DFT results

HfB2 (P6/mmm), dissolved Sn, rich limits set by the pure elements or spontaneous vacancies, ignoring other compounds; optB86b-vdW on r2SCAN geometries (remark: the same calculation in r2SCAN missed its lab check; may not be converged with the cell's size; this route is in doubt); equilibrium activation energy Q for diffusion via Hf vacancies in the Hf-rich limit, measured from its lowest-energy site 10.44 eV; equilibrium activation energy Q for diffusion via Hf vacancies in the B-rich limit, measured from its lowest-energy site 6.63 eV